When the reaction O-H* + Hf(MeCp)2Me(OMe) → O-Hf(MeCp)2Me* + MeOH (Hf(MeCp)2Me(OMe) = methoxo(methyl)bis(methylcyclopentadienyl)hafnium) at a full inhibitor layer of trimethoxy(propyl)silane (bound by Si(nPr)(OMe)3 + H* → SiC5H13O2* + CH4O; 2.8 per nm²), less one molecule per cell, on a-SiO2 with an OH site density of 4.1 sites/nm² (A = 1.45 nm² per cell) is calculated with r2SCAN+rVV10 (remark: one patch of a glass that a learned potential made; the slab has a lower form), the Bader charge on the reacting H atom in the transition state is 0.67 e and the Bader charge on the reacting Hf atom in the transition state is 2.28 e. When the reaction N-H* + HfCp(NMe2)3 → N-Hf(C5H5)(NMe2)2* + HNMe2 (first ligand exchange) on β-Si3N4(0001) terminated with 6.0 NH2 and 6.0 NH groups per nm² (A = 1.50 nm² per surface cell) is calculated with r2SCAN+rVV10, the Bader charge on the reacting H atom in the transition state is 0.47 e and the Bader charge on the reacting Hf atom in the transition state is 2.39 e.